Computed values

r²SCAN+rVV10 run on hexagonal wurtzite Al0.67Sc0.33N(0001) slab between the Ti-terminated (111) surfaces of two TiN electrodes shorted together, interface with P oriented away from the electrode, 10 cation planes in the film, ordered zigzag chains of minority cations, film's in-plane lattice imposed on NaCl-type TiN, abrupt monodomain model (remark: not checked against measurements; the electrode is strained by up to 5.6%) finished: number of contacts per unit area between film Sc and electrode Ti atoms = 14.5 per nm², min. contact length (film Sc to electrode Ti) = 2.69 angstrom, mean separation of film Sc and electrode Ti atoms in contact across the interface = 3.18 angstrom